Relaxed structures from a DFT study of an O vacancy near the interface of orthorhombic Hf0.5Zr0.5O2(100) on amorphous Al2O3

They can include metastable forms and reference structures, such as a clean host or a free molecule. Learned potentials proposed many of the starting structures, and made any amorphous part.

A periodic cell (Al108Hf50O361Zr50, charge -2), relaxed in HSE06:
569
Lattice="11.3553 11.343 0 -11.2586 11.343 0 0 0 24.4208" pbc="T T T"
O -7.69 8.178 0.12
O 3.618 8.179 0.119
O -3.758 8.66 0.093
O 7.547 8.669 0.099
O -6.828 10.782 0.092
O 4.472 10.788 0.079
O 6.252 12.949 0.098
O -5.059 12.954 0.104
O -4.149 15.32 0.071
O 7.162 15.32 0.062
O 1.39 3.398 0.17
O -2.67 6.103 0.174
O 1.428 14.738 0.17
O -6.555 15.849 0.249
O 4.748 15.842 0.224
O -2.623 17.45 0.183
O -1.231 10.068 0.395
O 10.077 10.071 0.391
O -0.166 6.456 0.511
O -9.5 10.998 0.513
O 1.797 10.997 0.509
O -2.305 13.535 0.481
O 8.997 13.53 0.461
O -0.118 17.806 0.511
Zr -4.904 11.131 0.958
Zr 6.404 11.124 0.95
Zr 4.149 6.401 1.072
Zr -9.341 12.988 1.139
Zr 1.959 12.984 1.139
Zr 4.197 17.731 1.056
Zr -2.437 4.254 1.157
Zr -0.201 8.305 1.233
Zr -2.393 15.601 1.165
Zr -0.156 19.655 1.236
Hf 1.087 5.071 1.428
Hf 1.127 16.413 1.423
Hf -3.747 7.217 1.506
Hf -8.059 9.742 1.466
Hf 3.246 9.748 1.457
Hf -5.718 14.399 1.484
Hf 5.586 14.396 1.466
Hf -3.699 18.569 1.517
Hf -1.396 11.969 1.557
Hf 9.913 11.971 1.553
O -7.477 13.187 1.803
O 3.823 13.194 1.788
O 8.152 10.981 1.943
O -3.158 10.968 1.952
O -0.65 4.054 2.065
O 1.535 8.628 2.075
O -0.613 15.407 2.079
O 1.585 19.971 2.073
O -5.378 6.197 2.233
O 5.916 6.239 2.279
O -1.855 7.936 2.419
O 5.087 10.229 2.43
O -1.805 19.279 2.421
O 0.419 1.162 2.485
O 2.801 5.666 2.536
O -6.22 10.235 2.462
O 0.457 12.506 2.487
O 2.844 17.005 2.516
O -3.954 14.779 2.579
O 7.355 14.771 2.559
O -7.453 8.021 2.736
O 3.852 8.021 2.736
O -5.205 12.582 2.716
O 6.096 12.581 2.71
O 1.634 3.429 2.801
O -2.938 5.68 2.797
O 1.667 14.767 2.797
O -2.899 17.031 2.812
O -0.767 10.322 2.884
O -0.713 21.665 2.876
O 0.383 6.439 3.085
O -4.207 8.564 3.089
O 7.109 8.587 3.075
O -8.655 10.977 3.107
O 2.641 10.985 3.091
O 0.424 17.781 3.088
O -1.868 13.144 3.2
O 9.447 13.152 3.189
O -6.375 15.326 3.224
O 4.929 15.319 3.205
Zr -2.517 9.668 3.717
Zr 8.794 9.673 3.725
Zr -6.907 11.996 3.74
Zr 4.397 11.987 3.732
Zr -0.152 2.912 3.784
Zr 2.115 7.454 3.797
Zr -0.119 14.255 3.794
Zr 2.162 18.786 3.793
Zr -4.716 5.141 3.868
Zr -4.665 16.494 3.89
Hf 3.083 4.115 4.145
Hf -1.416 6.39 4.081
Hf -5.974 8.662 4.09
Hf 5.346 8.659 4.082
Hf -10.5 10.916 4.104
Hf 0.801 10.922 4.106
Hf -3.693 13.208 4.101
Hf 7.614 13.201 4.083
Hf 3.127 15.441 4.12
Hf -1.371 17.728 4.094
O -3.562 11.138 4.628
O 7.761 11.154 4.613
O -8.048 13.399 4.632
O 3.255 13.39 4.629
O 1.015 20.226 4.65
O -1.271 4.368 4.66
O -5.843 6.636 4.701
O 0.969 8.89 4.657
O -1.244 15.709 4.676
O 5.494 6.638 4.787
O 4.708 10.392 5.04
O 0.176 1.31 5.116
O 2.425 5.86 5.149
O -2.083 8.122 5.084
O -6.607 10.405 5.11
O 0.197 12.649 5.118
O 2.47 17.185 5.112
O -2.02 19.466 5.09
O -4.312 14.901 5.203
O 6.997 14.893 5.176
O 1.335 3.574 5.418
O -3.197 5.847 5.379
O -7.737 8.135 5.383
O 3.565 8.146 5.371
O 10.405 10.397 5.446
O 5.873 12.645 5.391
O -5.432 12.651 5.38
O 1.375 14.906 5.417
O -3.183 17.2 5.412
O -0.902 10.384 5.461
O 6.676 8.892 5.744
O -0.164 6.598 5.801
O -4.662 8.881 5.786
O -9.197 11.113 5.823
O 2.116 11.137 5.809
O -2.401 13.392 5.824
O 8.935 13.419 5.801
O 4.419 15.669 5.83
O -0.11 17.941 5.803
O -6.877 15.689 5.865
Zr -2.544 4.104 6.416
Zr 4.215 6.423 6.443
Zr -0.283 8.645 6.424
Zr -4.796 10.916 6.401
Zr 6.528 10.895 6.413
Zr -9.287 13.157 6.419
Zr 2.012 13.152 6.421
Zr 4.282 17.716 6.412
Zr -0.243 19.998 6.407
Zr -2.527 15.455 6.455
Hf -3.536 7.442 6.714
Hf -8.048 9.71 6.745
Hf 3.253 9.729 6.734
Hf -1.279 11.977 6.737
Hf 10.054 12.004 6.726
Hf 1.006 16.5 6.733
Hf 0.966 5.167 6.752
Hf -5.748 14.232 6.779
Hf 5.549 14.224 6.758
Hf -3.492 18.801 6.775
O -0.713 4.02 7.312
O -5.22 6.299 7.253
O 1.532 8.62 7.322
O -2.99 10.84 7.308
O 8.355 10.937 7.304
O -7.46 13.044 7.284
O 3.817 13.154 7.329
O -0.683 15.356 7.316
O 1.587 19.949 7.3
O 6 6.509 7.495
O 4.958 10.394 7.631
O 0.485 1.141 7.73
O 2.741 5.682 7.744
O 0.508 12.471 7.722
O 7.324 14.787 7.74
O 2.776 17.032 7.688
O -1.782 7.978 7.756
O -6.255 10.209 7.783
O -3.967 14.743 7.786
O -1.726 19.317 7.759
O -2.843 5.698 7.987
O -7.411 7.965 8.008
O 3.905 8.01 7.978
O -5.109 12.49 8.047
O -2.825 17.04 7.985
O -0.596 21.571 8.025
O 1.638 3.426 8.06
O -0.665 10.217 8.056
O 6.208 12.536 8.057
O 1.655 14.757 8.067
O 7.17 8.793 8.317
O 0.388 6.345 8.439
O -4.135 8.541 8.446
O 0.431 17.656 8.445
O -8.608 10.815 8.496
O 2.671 10.842 8.504
O -1.85 13.119 8.496
O 9.489 13.161 8.476
O -6.329 15.262 8.497
O 4.971 15.37 8.489
Zr -4.658 5.181 9.008
Zr 2.193 7.398 9.023
Zr 2.171 18.722 9.011
Zr -0.15 2.877 9.063
Zr -2.459 9.731 9.086
Zr 8.848 9.757 9.056
Zr -6.876 11.937 9.051
Zr 4.459 11.882 9.055
Zr -0.134 14.2 9.058
Zr -4.693 16.567 9.165
Hf -10.468 10.81 9.307
Hf 0.836 10.803 9.321
Hf -1.384 17.714 9.347
Hf 3.152 4.095 9.392
Hf -1.402 6.418 9.356
Hf 5.583 8.031 9.382
Hf -5.918 8.578 9.401
Hf -3.664 13.22 9.429
Hf 7.68 13.213 9.416
Hf 3.175 15.31 9.375
O -5.911 6.548 9.835
O 0.971 8.793 9.948
O -8.042 13.331 9.926
O 1.001 20.156 9.924
O -1.171 4.404 10.018
O -3.581 11.181 9.979
O 7.755 11.202 9.999
O 3.277 13.295 9.966
O -1.094 15.697 10.027
O 2.522 17.058 10.223
O 0.218 1.185 10.291
O 2.28 5.747 10.308
O 0.257 12.54 10.303
O 7.142 14.97 10.311
O -2.006 8.145 10.412
O -1.994 19.451 10.378
O -3.217 5.906 10.544
O -6.558 10.32 10.504
O -4.29 14.896 10.454
O 3.657 8.034 10.642
O 10.325 10.426 10.631
O -3.069 17.083 10.596
O 1.311 3.457 10.724
O -7.778 8.05 10.667
O -0.988 10.438 10.651
O 4.633 10.545 10.682
O -5.521 12.657 10.718
O 5.871 12.757 10.706
O 1.402 14.802 10.738
O -4.518 8.898 11.007
O 6.699 8.904 10.953
O -0.246 6.636 11.209
O -9.17 10.93 11.186
O 2.024 10.893 11.226
O -2.353 13.352 11.171
O 8.985 13.397 11.164
O 4.439 15.577 11.233
O -0.113 17.972 11.154
O -6.959 15.54 11.267
Zr -9.362 12.915 11.52
Zr 1.941 12.875 11.537
Zr -2.662 4.169 11.645
Zr 4.157 17.612 11.635
Zr -0.219 20.087 11.644
Zr 4.013 6.214 11.66
Zr -0.236 8.76 11.66
Zr -4.787 10.851 11.696
Zr 6.479 10.863 11.652
Zr -2.609 15.448 11.718
Hf 0.763 5.064 11.846
Hf -3.474 18.698 11.832
Hf 0.847 16.396 11.851
Hf -3.422 7.422 11.963
Hf -7.923 9.536 12.107
Hf 3.426 9.537 12.085
Hf -1.235 11.948 12.177
Hf 10.057 11.947 12.172
Hf -5.899 14.064 12.202
Hf 5.375 14.053 12.232
O -5.399 6.844 12.342
O 5.84 6.79 12.262
O -0.859 4.122 12.675
O -2.867 10.688 12.712
O 8.438 10.683 12.701
O -0.772 15.481 12.68
O 2.392 17.263 12.72
O 2.27 5.923 12.77
O 1.489 8.532 12.802
O -7.827 13.305 12.763
O 3.461 13.325 12.779
O 1.549 19.876 12.783
O 0.395 1.639 12.917
O 0.44 12.985 12.937
O -4.163 14.714 13.013
O 7.159 14.709 12.95
O -2.995 5.711 13.1
O -1.633 8.095 13.144
O -0.21 10.352 13.147
O -2.955 17.043 13.098
O -1.584 19.419 13.105
O -0.133 21.694 13.101
O 5.22 9.746 13.224
O -6.109 9.781 13.188
O -5.151 12.243 13.212
O 6.114 12.235 13.197
O -7.493 7.69 13.433
O 3.79 7.698 13.44
O 7.37 8.204 13.752
O -3.921 8.268 13.831
O -1.863 1.957 13.913
Al -0.328 2.97 13.945
Al -5.68 7.809 13.885
Al 5.608 7.802 13.855
O -8.438 10.429 13.899
O 2.882 10.438 13.885
O -1.827 13.345 13.915
O 1.369 3.844 13.957
Al 8.642 9.464 14.023
Al -0.274 14.328 13.958
O 1.426 15.208 13.953
Al 2.149 18.503 14.036
Al 2.083 7.172 14.062
Al -2.627 9.513 14.076
O -6.861 15.147 14.147
Al 1.214 9.918 14.183
Al -8.361 14.219 14.195
Al 2.944 14.243 14.208
O 4.459 15.149 14.155
Al 1.245 21.248 14.181
Al 7.98 14.056 14.347
Al -3.338 14.073 14.399
O 0.292 6.381 14.523
O 0.356 17.721 14.474
Al -3.632 5.731 14.741
Al -3.591 17.098 14.729
Al -1.099 18.689 14.707
O -5.378 6.084 14.798
O 5.915 6.082 14.762
Al -1.146 7.36 14.755
Al 6.447 11.633 14.809
Al -4.855 11.664 14.839
Al -7.093 9.941 15.001
Al 4.227 9.923 14.986
Al 4.465 5.18 15.197
O 7.761 10.495 15.241
Al 4.517 16.528 15.204
O 1.569 8.438 15.3
O -3.519 10.552 15.27
O 1.635 19.766 15.285
O -3.22 4.127 15.406
Al 0.954 4.957 15.41
O 2.75 5.825 15.382
O -1.291 9.051 15.428
O -3.184 15.497 15.435
Al 1.01 16.317 15.406
O 2.801 17.17 15.363
O -1.236 20.38 15.386
O -6.036 8.519 15.494
O 5.28 8.497 15.489
O -4.258 13.139 15.513
O 7.072 13.109 15.465
O -0.512 3.862 15.598
O -10.534 10.955 15.635
O 0.784 10.972 15.64
O -8.869 13.381 15.553
O 2.432 13.418 15.571
O -0.459 15.225 15.6
O -2.408 6.598 15.741
O -2.346 17.943 15.731
O -6.233 11.303 15.81
O 5.076 11.297 15.801
O -8.066 9.928 16.526
O 3.251 9.919 16.515
Al -9.589 12.206 16.509
Al 1.726 12.224 16.512
Al -0.28 9.956 16.585
Al -0.25 21.279 16.568
Al -1.949 3.981 16.653
Al -1.897 15.347 16.656
Al 8.216 10.285 16.931
Al 2.255 19.978 16.942
O 4.45 4.899 16.955
Al -5.184 8.146 16.997
Al 6.123 8.137 16.991
Al 2.212 8.638 16.951
Al -3.078 10.297 16.96
O 4.489 16.247 16.959
O 1.163 5.214 17.235
Al -3.929 13.324 17.204
Al 7.375 13.31 17.162
O 1.211 16.574 17.231
O -2.231 2.316 17.269
O -3.452 8.628 17.339
O 7.858 8.618 17.334
O -2.177 13.677 17.267
O -4.663 6.46 17.44
O -1.476 10.907 17.447
O 9.817 10.891 17.425
O -4.607 17.794 17.429
Al 2.916 5.66 17.465
Al -6.961 10.988 17.494
Al 4.352 10.981 17.48
Al 2.963 17.007 17.48
O 0.479 1.369 17.747
Al -2.755 6.872 17.67
O 7.362 11.621 17.744
O 0.537 12.731 17.749
Al -2.702 18.218 17.661
O 3.077 7.378 17.784
O 0.718 9.163 17.819
O -3.932 11.632 17.773
O 6.497 14.564 17.839
O 3.125 18.725 17.784
O 0.758 20.498 17.806
O -5.966 9.408 17.936
O 5.346 9.402 17.93
O -8.472 11.949 17.869
O 2.838 11.941 17.866
O -4.811 14.562 17.902
Al -5.319 16.198 17.914
Al 5.989 16.194 17.903
O -2.327 5.071 17.989
O -2.275 16.422 17.998
Al 10.164 12.534 18.178
Al -1.13 12.557 18.173
O -0.982 7.14 18.265
O -0.935 18.486 18.27
Al 0.211 5.841 18.599
Al 0.255 17.187 18.602
O -6.193 11.65 18.996
O 5.113 11.644 18.986
Al -9.618 12.413 19.176
Al 1.694 12.411 19.177
O 3.101 5.336 19.299
Al 0.041 8.328 19.31
O 3.145 16.679 19.306
Al 0.088 19.674 19.308
O 1.204 6.987 19.499
Al -4.371 11.439 19.48
Al 6.937 11.437 19.457
O 1.252 18.332 19.499
Al -6.316 9.2 19.619
Al 4.992 9.204 19.613
O -3.328 6.799 19.727
O -5.399 16.278 19.684
O 5.913 16.265 19.671
O -3.284 18.144 19.737
O -1.128 2.084 19.756
O 1.665 2.828 19.752
O -0.466 4.713 19.772
Al 3.047 7.231 19.76
O -8.09 9.189 19.85
O 3.217 9.189 19.844
O -1.086 13.422 19.761
O 1.712 14.168 19.757
O -0.418 16.055 19.774
Al 3.093 18.578 19.766
O -6.323 7.463 19.873
O 4.984 7.468 19.876
Al -2.273 5.13 19.956
O -10.782 11.177 19.989
O 0.526 11.181 19.992
O 8.794 11.493 20.048
Al -2.227 16.476 19.963
O -1.475 8.895 20.142
O -2.527 11.487 20.089
O -1.427 20.239 20.145
Al 3.037 3.876 20.249
O -3.19 3.689 20.315
Al -5.002 6.447 20.341
O 6.841 12.971 20.346
O -6.822 14.176 20.348
O 4.487 14.174 20.344
O -3.141 15.031 20.322
Al 3.085 15.216 20.252
Al 0.064 3.176 20.402
Al 6.303 6.455 20.357
O -4.921 10.014 20.368
O 6.394 10.015 20.359
Al -6.818 12.418 20.443
Al 4.494 12.415 20.433
O -4.471 12.973 20.367
Al 0.109 14.516 20.405
O -8.498 11.876 20.512
O 2.814 11.874 20.508
Al -4.99 14.721 20.492
Al 6.319 14.716 20.499
Al -2.68 13.296 20.646
Al 8.631 13.299 20.63
Al 2.053 10.23 20.749
Al -1.07 10.586 20.672
Al 10.238 10.587 20.668
Al -9.254 10.232 20.753
O 0.823 8.932 20.976
O 0.871 20.276 20.977
Al -2.401 7.691 21.149
Al -2.354 19.035 21.152
O -1.985 5.986 21.566
O -1.939 17.329 21.573
O 3.035 7.168 21.817
O 3.082 18.511 21.815
O 2.496 4.293 21.942
O 2.54 15.635 21.94
O -3.566 8.71 22.033
O 7.738 8.709 22.036
O -6.268 11.64 21.97
O 5.042 11.64 21.96
O 0.2 2.75 22.116
O -4.89 6.252 22.079
Al -4.998 10.297 22.12
Al 6.312 10.296 22.112
O 0.24 14.095 22.12
O -4.85 17.601 22.096
O -5.023 14.872 22.305
O 6.291 14.861 22.302
Al 0.268 8.112 22.416
O -8.525 10.089 22.422
O 2.781 10.089 22.417
O -1.016 10.555 22.424
O 10.289 10.56 22.42
O -2.532 13.407 22.411
O 8.782 13.401 22.395
O 0.512 17.699 22.449
Al 0.314 19.457 22.417
O 0.468 6.354 22.451
O -6.012 8.886 22.566
O 5.296 8.888 22.568
Al 2.126 5.902 22.659
Al 2.17 17.244 22.653
Al -7.715 8.548 22.813
Al 3.593 8.55 22.811
Al 1.772 2.978 22.919
O -1.444 7.979 22.896
Al 1.814 14.321 22.919
O -1.398 19.326 22.898
Al -4.71 7.777 23.112
Al 6.596 7.782 23.125
Al -7.631 11.482 23.108
Al 3.676 11.487 23.095
Al -1.246 5.995 23.297
Al -1.2 17.343 23.303
Al -1.133 2.468 23.416
Al -2.467 9.575 23.417
Al 8.839 9.579 23.415
O -3.895 10.86 23.408
O 7.415 10.862 23.396
O -8.542 12.943 23.387
O 2.758 12.942 23.38
Al -1.089 13.815 23.428
Al 7.367 13.843 23.427
Al -3.956 13.851 23.424
Al -5.206 16.331 23.427
Al 6.104 16.326 23.415
O -1.275 4.221 23.777
O 0.806 8.935 23.84
Al 0.231 10.675 23.834
O -1.227 15.568 23.788
O 0.854 20.282 23.839
Al 0.282 22.02 23.832
O -0.185 1.097 24.236
O -0.144 12.438 24.239
O -5.383 6.685 24.334
O 2.43 5.833 24.386
O 5.932 6.688 24.358
O 2.473 17.172 24.377
